- clean (111) surface of Rh, reaction WF6 → WF5* + F* (dissociative adsorption), 0.99 nm² cell: r2SCAN+rVV10 (remark: r2SCAN+rVV10's magnetism here may be an artefact; the saddle covers only part of the step; the saddle may be that of another motion) zero-point correction to the activation barrier (from the adsorbed state) -0.02 eV, zero-point correction to the transition-state energy (relative to the separated reactants) -0.03 eV
- α-AlF3(01-12) with one added AlF3 unit, ligand transfer F* + Ga(NMe2)3 → NMe2* + GaF(NMe2)2, which hands NMe2 to the added Al atom (originally bonded to 5 F), 1.92 nm² cell: r2SCAN+rVV10 (remark: the saddle may be that of another motion) zero-point correction to the activation barrier (from the adsorbed state) 0.01 eV, zero-point correction to the transition-state energy (relative to the separated reactants) -0.01 eV
- hydroxylated (-111) surface of monoclinic HfO2, bearing 2.3 terminal and 2.3 bridging OH groups per square nanometre, reaction Co(CO)3(NO) → Co(CO)2(NO)* + CO (neutral ligand's displacement), 1.31 nm² cell: r2SCAN+rVV10 (remark: a more strongly bound state lies off this path) zero-point correction to the activation barrier (from the adsorbed state) -0.07 eV, zero-point correction to the adsorption energy before reaction 0.03 eV
- clean (001)-oriented slab of monoclinic ZrO2, etch step *OH + *OH → *O + H2O(g) (H2O forming from OH and a neighbouring OH; once the site has reacted with 2 HBr), 1.07 nm² cell: r2SCAN+rVV10 (remark: the initial surface may have a lower form; the saddle covers only a later part of the step; the surface is metastable, as it has a lower form) zero-point correction to the activation barrier (from the start of the path) -0.09 eV